First-principles data

Formula; System; Theory; Remark; Result
antipolar orthorhombic (Pbca) HfO2 with Sr on 3.12% of the cation sites and compensating vacancies on 1.56% of the O sites; clamped to the polar phase's (111) plane at +3% biaxial strain, in its own lowest orientation, one quasi-random Hf31SrO63 cell; r2SCAN+rVV10; -; "effective coordination number of Sr 6.8; mean bond length of Sr 2.502 Å; effective coordination number of Hf 6.6; mean bond length of Hf 2.145 Å; effective coordination number of O 3.3; mean bond length of O 2.146 Å"
Sr-doped polar orthorhombic ZrO₂ (Pca2₁) with Sr on 3.12% of cation sites and charge-compensating vacancies on 1.56% of O sites; -3% biaxial strain relative to the polar phase's (001) plane, lowest-energy orientation for this phase, one Zr₃₁SrO₆₃ SQS cell; r2SCAN+rVV10; -; "effective coordination number of Sr 6.1; mean bond length of Sr 2.438 Å; effective coordination number of Zr 6.6; mean bond length of Zr 2.135 Å; effective coordination number of O 3.3; mean bond length of O 2.135 Å"
perovskite SrTiO₃:Ba (1 Ba_Sr per 4 f.u.); (001) film clamped to the lattice of SrMoO3, space group Pmm2; r2SCAN+rVV10; "not checked against measurements; for one orientation of the dopants"; "effective coordination number of Sr 11.8; largest displacement of Sr from its ideal site 0.11 Å; mean bond length of Ti 1.949 Å; shortest bond of Ti 1.878 Å; effective coordination number of Ti 5.6; largest displacement of Ti from its ideal site 0.14 Å"
perovskite SrTiO₃:Ba (1 Ba_Sr per 4 f.u.); (001) film clamped to the lattice of SrVO3, space group Cmm2; r2SCAN+rVV10; "not checked against measurements; for one orientation of the dopants"; "effective coordination number of Sr 11.3; largest displacement of Sr from its ideal site 0.15 Å; mean bond length of Ti 1.917 Å; shortest bond of Ti 1.833 Å; effective coordination number of Ti 5.4; largest displacement of Ti from its ideal site 0.20 Å"
Sr-doped polar orthorhombic Hf₀.₅Zr₀.₅O₂ (Pca2₁) with Sr on 3.12% of cation sites and charge-compensating vacancies on 1.56% of O sites; (001) film, εxx = εyy = -2%, single SQS cell (Zr₁₆Hf₁₅SrO₆₃); r2SCAN+rVV10; -; "effective coordination number of Sr 6.2; mean bond length of Sr 2.426 Å; effective coordination number of Hf 6.7; mean bond length of Hf 2.114 Å; effective coordination number of Zr 6.7; mean bond length of Zr 2.128 Å"
monoclinic ZrO₂ (space group P21/c) in which strontium substitutes for 6.25% of the cations, filling one by one consecutive cation layers normal to b of the polar phase, and 3.12% of the oxygen sites are left empty to compensate; unstrained Zr₃₀Sr₂O₆₂ supercell; r2SCAN+rVV10; -; "effective coordination number of Sr 5.9; mean bond length of Sr 2.429 Å; effective coordination number of Zr 6.5; mean bond length of Zr 2.136 Å; effective coordination number of O 3.3; mean bond length of O 2.141 Å"
Sr-doped polar orthorhombic HfO₂ (Pca2₁) with Sr on 6.25% of cation sites and charge-compensating vacancies on 3.12% of O sites; (001) film, εxx = εyy = -2%, single SQS cell (Hf₃₀Sr₂O₆₂); r2SCAN+rVV10; -; "effective coordination number of Sr 6.0; mean bond length of Sr 2.430 Å; effective coordination number of Hf 6.6; mean bond length of Hf 2.110 Å; effective coordination number of O 3.3; mean bond length of O 2.112 Å"
Sr-doped antipolar orthorhombic Pbca HfO₂ with 3.12% Sr on the cation sites and 1.56% charge-compensating O vacancies on the O sites; σ = 0, single SQS configuration, Hf₃₁SrO₆₃; r2SCAN+rVV10; -; "effective coordination number of Sr 6.3; mean bond length of Sr 2.458 Å; effective coordination number of Hf 6.7; mean bond length of Hf 2.129 Å; effective coordination number of O 3.4; mean bond length of O 2.129 Å"